Simulation summary

Calculations on the reaction N2H4* → 2 NH2* on Ru(10-15) precovered with 2.4 Me-amd per nm² (1.69 nm² cell, Me-amd: N,N'-dimethylacetamidinate) with RPBE//rev-vdW-DF2 (remark: not checked against measurements) yield a surface reaction energy ΔE, each adsorbate in its own cell of -1.50 eV.